Computed values

SrLi2Al3 [P6/mmm] / r²SCAN / electronic density of states near the Fermi level (within about 0.2 eV) 0.389 states/eV per atom
tetragonal CuAgMnSiTe4 [I-4, #82], using the CuAgHgSiTe4 cell parameters / GGA-PBEsol / electronic density of states near the Fermi level (within about 0.2 eV) 0.101 states/eV per atom / spin polarization near EF -17.35 % / max. atomic spin moment ms 4.294 Bohr magnetons
orthorhombic Zr2RuSi2 [Immm, #71], +1% axial strain in the [001] direction / TM / electronic density of states near the Fermi level (within about 0.2 eV) 0.554 states/eV per atom / strain energy 1.475 meV atom⁻¹ / axial stress under uniaxial loading (tensile positive) 2.896 GPa
orthorhombic MnLi5 [Cmmm, #65] / GGA-PBEsol (remark: not the ground state) / electronic density of states near the Fermi level (within about 0.2 eV) 0.689 states/eV per atom / spin polarization near EF -37.21 % / max. atomic spin moment ms 4.202 Bohr magnetons
orthorhombic Pt3Mg [Cmmm, #65] / r²SCAN / electronic density of states near the Fermi level (within about 0.2 eV) 0.674 states/eV per atom / avg. Fermi velocity vF 5.409 10⁵ m/s / ħω_p (directional average) 7.212 eV / directionally averaged resistivity–mean free path product 6.594 10⁻¹⁶ Ω m²
monoclinic Pd4InGaAl4 [C2/m, #12], -3% axial strain in the [001] direction / SOGGA / electronic density of states near the Fermi level (within about 0.2 eV) 0.250 states/eV per atom / strain energy 7.624 meV atom⁻¹ / axial stress under uniaxial loading (tensile positive) -5.011 GPa
hexagonal ScHf3Ta2 [P-62m, #189] / HSE / electronic density of states near the Fermi level (within about 0.2 eV) 0.833 states/eV per atom
hexagonal ordered Mo0.5W0.5C [P6_3/mmc, #194] / SCAN / electronic density of states near the Fermi level (within about 0.2 eV) 0.259 states/eV per atom
Ru2Pt [P-62m] / HSE / electronic density of states near the Fermi level (within about 0.2 eV) 0.940 states/eV per atom
orthorhombic BaSrCu3O5 [Amm2, #38], (001) in-plane biaxial strain of -3%, no out-of-plane cell relaxation / GGA-PBEsol / electronic density of states near the Fermi level (within about 0.2 eV) 0.313 states/eV per atom / mean in-plane stress (negative in compression) -8.142 GPa
tetragonal CaMgZn2Al [I-4m2, #119], biaxially strained by -0.75% in the (001) plane / r²SCAN / electronic density of states near the Fermi level (within about 0.2 eV) 0.465 states/eV per atom / strain energy 0.583 meV atom⁻¹ / mean in-plane stress (negative in compression) -0.648 GPa
tetragonal LaSi2 (lanthanum disilicide) [I4_1/amd, #141], using the YSi2 cell parameters / HISS / electronic density of states near the Fermi level (within about 0.2 eV) 0.267 states/eV per atom